Computed values

The Cl_Se defect (site 1 of 2) in Cu3PSSe3 (Cm) (1 out of 12) was studied in GGA-PBEsol, where its substitution energy E_sub equals -0.26 eV. Sb substituting for S in 2H-TaS2 (P63/mmc) (1 in 16) was studied in r²SCAN+D3(BJ), where its substitution energy E_sub equals 2.63 eV. Within SCAN+rVV10, the Sc_Sr defect in perovskite SrHfS3 (1 out of 8) (remark: doubtful: it includes the strain energy of another functional's geometry) is found to have a substitution energy E_sub of 1.51 eV. Within MACE-MPA-0 (machine-learned potential), the Ca_Mg defect in chalcopyrite MgSnSb2 (1 out of 10) is found to have a substitution energy E_sub of -0.25 eV. Within r²SCAN+rVV10, the Na_Ag defect (site 2 of 2) in Ag3AsS4 (Pmn2_1) (1 out of 12) is found to have a substitution energy E_sub of -1.82 eV. Pb substituting for Ge in beta-MoGe2 (I4/mmm) (1 in 18) was studied in PET-OMat-S (machine-learned potential), where its substitution energy E_sub equals 2.03 eV. The Bi_Zr defect (8-fold site) in D88 Zr5Si3 (1 out of 20) was studied in GGA-PBEsol, where its substitution energy E_sub equals 3.08 eV. Cd substituting for Au in CaAuGa6 (P4/mmm) (1 in 4) was studied in MACE-MPA-0 (machine-learned potential), where its substitution energy E_sub equals 1.22 eV. The Ag_Cu defect (site 2 of 3) in γ-CuMoO4 (1 out of 6) was studied in GGA-PBEsol (remark: doubtful), where its substitution energy E_sub equals 1.51 eV. The Ba_Sr defect in strontium hafnium oxide SrHfO3 (Pnma) (1 out of 8) was studied in SCAN+rVV10 (remark: doubtful: it includes the strain energy of another functional's geometry), where its substitution energy E_sub equals 0.17 eV. Se substituting for Li in Li2O (Fm-3m) (1 in 16) was studied in SevenNet-l3i5 (machine-learned potential) (remark: doubtful), where its substitution energy E_sub equals 4.13 eV. The Cd_Zn defect in Ru-Zn compound RuZn4 (I4/m) (1 out of 20) was studied in GGA-PBEsol, where its substitution energy E_sub equals 0.61 eV. Within r²SCAN, the Ti_Al defect in magnesium silver aluminum telluride Mg2AgAlTe4 (I-42m) (1 out of 5) is found to have a substitution energy E_sub of 0.22 eV. Within SevenNet-0 (machine-learned potential), the Sb_Si defect (site 5 of 5) in GeSi11 (P31m) (1 out of 66) is found to have a substitution energy E_sub of 0.28 eV. Within mBEEF, a vanadium-for-Cr substitution in chromium carbide Cr3C2 (R-3c) (1 out of 24) (remark: doubtful: it includes the strain energy of another functional's geometry) is found to have a substitution energy E_sub of -1.37 eV. Within SevenNet-l3i5 (machine-learned potential), Ti substituting for Nb (site 1 of 2) in Hf2Nb3C5 (C2/m) (1 in 9) is found to have a substitution energy E_sub of -0.61 eV.